First-principles data

Crystal	Symmetry	System	Method	Remark	Result	expt.
Mo$_3$SeS$_2$Te$_3$	-	nanosheet	Stillinger-Weber (force field)	doubtful: the cell and its end members may not have kept one structure	ΔE$_{mix}$ vs. isostructural 2D MoSeTe and 2D MoSTe -0.176 meV per atom	-
ZnSiN2	R3m	S substituting for N (next to 1 Si), 1 in 14	LAK	-	computed largest energy gap near the Fermi level 0.949 eV; computed highest occupied to lowest unoccupied eigenvalue gap 0.000 eV	-
Zr2HfSiO8	Cmmm	-	DFT (PBE)	-	lattice parameter a 6.688 Å; unit-cell parameter b 6.690 Å; length of lattice vector c 6.257 Å	-
Re$_2$AlB$_2$	Cmmm	-	PET-MAD-S 1.6 (machine-learned potential)	-	bulk modulus K 318 GPa	-
Ti$_4$CoIr$_3$Sb$_4$	P$\bar{4}$3m	-	r2SCAN meta-GGA	-	formation energy from the elements -0.88 eV atom⁻¹	-
A15 Nb3Pb	Pm-3n	Ga substituting for Pb, 1 in 8	r2SCAN meta-GGA	-	energy of substitution -0.98 eV	-
SrHfZnCd$_3$Sb$_4$	Pm	-	DFT (PBE)	doubtful: it includes the strain energy of another functional's geometry	mixing energy relative to SrHfZn$_4$Sb$_4$ and SrHfCd$_4$Sb$_4$ in the P2/m structure -1.221 meV per atom	-
ilmenite-type ZnTiO3	R-3	-	MACE-MPA-0 (machine-learned potential)	-	formation energy from the elements -2.53 eV atom⁻¹	formation enthalpy = -309.1 kcal/mol, or -2.681 eV/atom (298 K)
Ti$_3$CrN$_4$(010)	C2/m	4.4-Å-thick slab	r2SCAN meta-GGA	doubtful	WF 3.64 eV	-
Ga$_6$SeS$_5$	-	nanosheet	DFT (PBE)	-	ΔE$_{mix}$ vs. isostructural 2D GaSe and 2D GaS 2.182 meV per atom	-
Na2PS3	C2/m	(110) surface, 5.6 Å film	LAK	-	ionisation energy 5.34 eV	-
Na$_3$Sb	Cmcm	at a (11$\bar{2}$0) biaxial strain of -1.2%	PBE0	-	computed largest energy gap near the Fermi level 1.961 eV; computed highest occupied to lowest unoccupied eigenvalue gap 1.961 eV	unstrained Na3Sb (α, P63/mmc): band gap = 1.1 eV
GeC	-	sheet	PBE+D3(BJ)	-	in-plane ⟨Y$_{2D}$⟩ 141.8 N/m	-
NbSSe	P$\bar{3}$m1	-	GFN1-xTB (tight binding)	doubtful: it relaxed to a cell whose proportions differ from the given one's by over 8%	N(E) within ~0.4 eV of E$_F$ 1.031 states/eV per atom	-
rhodochrosite (CMnO3)	-	neutral Vac(Mn), 40-atom simulation cell	B3LYP	-	computed largest energy gap near the Fermi level 2.507 eV; computed highest occupied to lowest unoccupied eigenvalue gap 0.584 eV; net magnetic moment of the simulation cell (spin only) 3 μB; largest on-site spin moment 4.578 μB	-
ordered Mg$_{0.2}$Cd$_{0.4}$Zn$_{0.4}$Te(010)	Imm2	8.9-Å-thick slab	r2SCAN meta-GGA	-	computed electronic band gap 2.16 eV	-